Ni5Ga2Sb (I4/mmm) was studied in r2SCAN meta-GGA, where its ΔHf equals -0.2 eV/atom.
tetragonal AgAl3Pd12 (#123) was studied in r2SCAN meta-GGA, where its ΔHf equals -0.5 eV/atom.
Within r2SCAN meta-GGA, orthorhombic Cu3Ga5La2 (#72) is found to have a ΔHf of -0.6 eV/atom.
PdCu3Ga3 (P63/m) was studied in r2SCAN meta-GGA, where its ΔHf equals -0.2 eV/atom.
Within r2SCAN meta-GGA, orthorhombic MnMoNi2P4 (#25) is found to have a ΔHf of -0.5 eV/atom.
Within r2SCAN meta-GGA, CaIr2Ge2 (I4/mmm) is found to have a ΔHf of -0.7 eV/atom.
Sc2Fe5GeB2 (P4/mbm) was studied in r2SCAN meta-GGA, where its ΔHf equals -0.2 eV/atom.
orthorhombic B2Nb2Ni (#65) was studied in r2SCAN meta-GGA, where its ΔHf equals -0.6 eV/atom.